Simulation summary

Task: estimate the r2SCAN+rVV10 result for hexagonal LiCaP (P-62m).
Answer: electron effective mass 0.39 mₑ

Task: estimate the GFN1-xTB (tight binding) result for monoclinic ordered AlP0.5As0.25Sb0.25 (Cm) (ε_[010] = -3%, uniaxial).
Answer: strain energy 6.010 meV/atom and uniaxial stress (+ tensile, − compressive) -2.978 GPa

Q: What does PBEsol give for ZnSe?
A: The density ρ is 5.370 g/cm³, the avg. NN distance r_NN is 2.438 angstrom, the lattice parameter along the a axis is 5.631 angstrom and the mean Zn-site bond distance (CN = 4) is 2.438 angstrom.
Measurements on it find a density of 5.28 g/cm³ (sphalerite) and a = 5.66 Å (cF8).

Task: estimate the PBE result for In6Se7 (P21/m) (+2% uniaxial strain along [100]).
Answer: strain energy 1.500 meV/atom and uniaxial stress (+ tensile, − compressive) 0.922 GPa

Task: estimate the PBE0@PBE result for monoclinic ordered Sn1.5Ge0.5SiN4 (Pm) ((010)-plane biaxial strain: -0.8%).
Answer: calculated minimum direct band gap 3.308 eV

Task: estimate the LDA result for La2CoMnO6 (Fm-3m).
Answer: Hill shear modulus 109.6 GPa, aggregate Young's modulus Y (VRH) 283.6 GPa, elastic stiffness c11 396.1 GPa, elastic stiffness c12 145.2 GPa, elastic stiffness c44 100.2 GPa and largest atomic spin magnetic moment 2.490 μ_B

Q: What does r2SCAN give for orthorhombic RbScHf2O6 (Amm2) (at p = 2.5 GPa)?
A: The volume per atom is 13.6 Å³/atom.

Q: What does PET-OMat-S (machine-learned potential) give for monoclinic ordered Si2.5Ge0.5N4 (Pm)?
A: The volume per atom is 10.9 Å³/atom.